MgHgBeS₃(11-20) in P3m1, #156, 3.9 Å slab
functional: PBEsol
surface energy: 0.2 J/m²

Y₃RhIn₂Al₃ in P-62m, #189
functional: PET-MAD-S 1.6 (machine-learned potential)
lowest optical phonon at the zone centre (negative if imaginary): 101.6 cm⁻¹

In₂Al₆As₆BiSb in Cm, #8
functional: PET-MAD-S 1.6+D3(BJ) (machine-learned potential)
shear modulus (Hill average): 30.70 GPa
Young's modulus (Hill average): 78.93 GPa
highest zone-centre vibration of the computed cell: 372.2 cm⁻¹
energy of mixing from InAl3As3Sb and InAl3As3Bi in the P3m1 structure: 0.319 meV/atom
Poisson's ratio (Hill average): 0.285
longitudinal speed of sound in a polycrystal: 4.657 km/s

Y₂Pd₂Ga in P4/mbm, #127
functional: PET-OMAD-S (machine-learned potential)
volume: 20 Å³ per atom

Fr₂ScInCl₆(110) in Fm-3m, #225, 7.7 Å slab
functional: HSEsol
ionization potential: 6.9 eV

Na₃TeF in Pm-3m, #221
functional: WC
volume: 21 Å³ per atom

Ag2CdGeSe2Te2 in Fmm2, (110) surface, 15.3 Å film
functional: LDA
remark: doubtful: it includes the strain energy of another functional's geometry
surface energy: 0.4 J/m²

HfZrNiSi3 in Pm
functional: HLE17
density of states within about 0.4 eV of the Fermi level: 0.653 states/eV per atom